Computed values

PBEsol+D3 predicts that Tl2RbKO2 (space group No. 8) ((010) biaxial strain, ε = -1.6%) has a V/N of 23.2 Å3/atom. PBEsol predicts that Mg2PbSnSeTe3 (space group No. 6) (remark: doubtful) has an average ε_∞ of 9.807 and a n_∞ (orientational average) of 3.132. HSE06 gives RhMnCaP2 (space group No. 119) a mean density of states in a window of roughly ±0.4 eV centred on E_F of 0.288 states/eV per atom. rVV10 gives SnHf2Se4Te2 (space group No. 156) a minimum optical phonon frequency ω_min at the Γ point (imaginary modes negative) of 13.97 cm^-1. r2SCAN predicts that Pb2HgSn3Se6 (space group C2/m) (-2% uniaxial strain along [010]) (remark: doubtful: the gap is so narrow that the bands may be crossed or inverted) has a calculated band gap E_g of 0.13 eV. LDA gives Zr2S (space group No. 194) a mean density of states in a window of roughly ±0.2 eV centred on E_F of 0.429 states/eV per atom. PET-OMat-S (machine-learned potential) predicts that Ga3Fe2Mn (space group No. 65) (remark: without LO-TO splitting) has a top zone-centre optical mode of 297 cm^-1. r2SCAN+rVV10 gives ordered Cd0.2Zn0.8O (space group No. 160) ((0001) biaxial strain, ε_∥ = +3%, ε_⊥ = 0) an E_strain of 20.09 meV/atom and an average in-plane stress (tensile positive) of 8.092 GPa. BEEF-vdW predicts that Al5N2As3 (space group Imm2) has a formation energy of -0.58 eV/atom. PBEsol predicts that L21 MnCo2Sb (at a pressure of 3 GPa) has a net magnetization of 1.46 μ_B/atom. HSE06 predicts that PbVO2 (space group No. 166) (+2% uniaxial strain parallel to [1-100]) has a V/N of 14.4 Å3/atom. PBEsol gives AgBa2O2I (space group No. 166) a static k value of 8.6. HSE06 gives KCN (space group No. 9) a calculated band gap E_g of 7.12 eV. r2SCAN+rVV10 predicts that PbSnSeTe (space group Amm2) (+2% biaxial strain in the (010) plane) has a maximum distance from Se to its first-shell neighbors of 2.687 Å and a perpendicular strain ε_⊥ along the (010) normal of -1.253 %. r2SCAN predicts that Al5Ni4Ta2Ge (space group No. 139) has a mean density of states in a window of roughly ±0.4 eV centred on E_F of 0.329 states/eV per atom, a largest normal-mode wavenumber at the simulation cell's Brillouin-zone center of 344.9 cm^-1 and a TaNi2Al3–TaNi2Ge3 mixing energy (P4/mmm endmembers as reference) of -1.787 meV/atom. PET-OMat-S (machine-learned potential) gives CuZnV3 (space group No. 107) (remark: without LO-TO splitting) a top zone-centre optical mode of 299 cm^-1. r2SCAN+SOC gives HfP2 (space group P6/mmm) a V/N of 16.0 Å3/atom. OFR2 predicts that RhY2Mg (space group No. 123) has a V/N of 23.4 Å3/atom. OFR2 predicts that ScCoC2 (space group P4/nmm) has a V/N of 10.0 Å3/atom. r2SCAN gives TaIrSi (space group F-43m) (-4.5% uniaxial strain along [111], other dimensions held) a minimum optical phonon frequency ω_min at the Γ point (imaginary modes negative) of 214.3 cm^-1. PBEsol gives ordered Ge0.25Sn0.75O2 (space group No. 12) a bulk modulus B of 196 GPa. LDA+U gives CoAgCuBr4 (space group No. 82) (-1.5% uniaxial strain parallel to [110]) a net magnetization of 0.43 μ_B/atom. HSE06 gives CsCaP (space group P4/nmm) a calculated band gap E_g of 2.40 eV. Stillinger-Weber (force field) predicts that CdZn3Se2Te2 (space group Pm) (-1.2% biaxial strain in the (010) plane) has an E_strain of 2.722 meV/atom and an average in-plane stress (tensile positive) of -1.362 GPa. PBEsol predicts that Co3Ag3O4 (space group R-3m) (remark: not the ground state; doubtful) has a C11 of 44.85 GPa, a C12 of 44.80 GPa, a C13 of 20.05 GPa, a C33 of 58.46 GPa and a C44 of 5.08 GPa. PET-OMAD-S+D3(BJ) (machine-learned potential) predicts that ScSbSe3 (space group No. 11) (remark: without LO-TO splitting) has a top zone-centre optical mode of 280 cm^-1. PBEsol gives PdNi2ZnCd2 (space group I4mm) a polycrystalline P-wave velocity of 4.490 km/s, a shear sound speed (polycrystalline) of 2.056 km/s and a Debye temperature from elastic constants of 285.1 K. HSE06 gives HfPbO3 (space group No. 12) a lattice parameter along the a axis of 11.02 Å, a lattice parameter b of 3.993 Å, a unit-cell parameter c of 7.009 Å, a theoretical density of 9.409 g/cc, an average nearest-neighbor distance ⟨d_NN⟩ of 2.086 Å and a cell angle beta (conventional cell) of 96.98 °. r2SCAN gives CdRb2Br4 (space group No. 139) a formation energy of -1.71 eV/atom. HSE06 predicts that ZnRu3 (space group No. 123) has a calculated band gap E_g of 0.00 eV. r2SCAN-L gives LaCaBa2Sb2 (space group No. 115) a formation energy of -0.94 eV/atom. evGW@r2SCAN gives Cs3KLi4O4 (space group P1) a calculated band gap E_g of 3.82 eV.